Simulation summary

1. Au₂CrO₂ in P3̄m1, -1% (0001) biaxial strain: WC spin polarization around the Fermi energy 86.19 %, largest local spin magnetic moment μ_spin 2.344 Bohr magnetons
2. sodium hexafluorotitanate (Na₂TiF₆) in P3̄1m: PET-MAD-S 1.6 (machine-learned potential) shear modulus (VRH average) 25.84 GPa, Hill Young's modulus E_H 66.17 GPa, second-order elastic constant C11 73.87 GPa, second-order elastic constant C12 30.18 GPa, second-order elastic constant C13 40.36 GPa, second-order elastic constant C33 87.87 GPa
3. Zr₂SnS₆ in C2/m: hybrid DFT (HSE06) computed energy band gap 1.52 eV
4. Ba₄Pt in Pm3̄m: hybrid DFT (HSE06) bulk modulus B 17 GPa
5. Pb₃CdTe₄ in Pmmm: DFT-PBEsol cell volume per atom 31.8 Å^3/atom
6. Cd₄SO₃ in P6₃mc: DFT-PBEsol calculated density 6.074 g/cm^3, average distance from each atom to its closest neighbor 2.239 angstrom, cell length a 7.461 angstrom, c-axis lattice parameter 6.008 angstrom, average distance from S to its 4 nearest neighbors 2.496 angstrom, average distance from O to its 4 nearest neighbors 2.210 angstrom
7. TiSi2-type RuAl₂, uniaxial [010] strain of -0.75%: MACE-MPA-0 (machine-learned potential) cell volume per atom 13.8 Å^3/atom
8. SbN₉ in R3̄, under an applied pressure of 4 GPa: optB86b-vdW computed energy band gap 2.40 eV
9. La2Lu2S4TeSe in C2: hybrid DFT (HSE06) computed energy band gap 2.73 eV
10. Ru4AlGe3 in Im-3m: DFT-PBEsol longitudinal wave velocity of the polycrystalline aggregate 6.016 km s⁻¹, aggregate shear-wave velocity V_S 3.080 km s⁻¹, elastic-constant Debye temperature T_D 433.1 K
11. Ga₄GeO₄ in I4̄: DFT (r2SCAN) total (electronic + ionic) dielectric constant 10.0
12. HfNiBi in F-43m, -1.5% biaxial strain in the (110) plane: DFT (r2SCAN) calculated density 12.51 g/cm^3, average distance from each atom to its closest neighbor 2.656 angstrom, shortest bond length from Ni to its first coordination sphere 2.656 angstrom, d_max from Ni to its first coordination shell 2.704 angstrom, strain along the (110) plane normal 1.752 %
13. Ac4Se3STe2 in Cm, -0.5% uniaxial strain along [010]: DFT-PBEsol lowest ω_opt(Γ) (< 0 if imaginary) 38.73 cm⁻¹
14. Cd2GaBiO6 in R3: PBE0+SOC bulk modulus B 159 GPa
15. indium antimonide (InSb), (111) plane strained biaxially by +4.5%, remaining dimensions unchanged: PET-OMat-S (machine-learned potential) strain energy per atom 35.62 meV atom⁻¹, ⟨σ_∥⟩ (tension positive) 3.179 GPa
16. Ba₃MgO₄ in Pm3̄m: DFT (r2SCAN) calculated density 5.414 g/cm^3, average distance from each atom to its closest neighbor 2.677 angstrom, cell length a 5.354 angstrom, average distance from Mg to its 6 nearest neighbors 2.677 angstrom, average distance from Ba to its 6 nearest neighbors 2.677 angstrom